{"formula": "Sc2Pb", "sg": "P63/mmc", "case": "(10-10) surface, 13.3 Å film", "xc": "DFT (LDA)", "density of states within about 0.2 eV of the Fermi level [states/eV per atom]": 1.607}
{"formula": "rock-salt HfC", "sg": "Fm-3m", "case": "(001) surface, 4.7 Å film", "xc": "WC", "density of states within about 0.2 eV of the Fermi level [states/eV per atom]": 0.130}